DFT results

When V_O in a-In-Ga-Zn-O (In:Ga:Zn = 2:1:1) (N = 171 atoms, sample 8) is calculated with HSE06 (relaxed in HSE06) + transition-state theory with r2SCAN prefactors (remark: a learned potential made the glass; not checked against measurements), the log10 D_eff [cm²/s] (T = 100 °C, EF = CBM, trapping at q = 0) is -23.4, the log10 D_eff [cm²/s] (T = 200 °C, EF = CBM, trapping at q = 0) is -18.9 and the log10 D_eff [cm²/s] (T = 300 °C, EF = CBM, trapping at q = 0) is -16.0.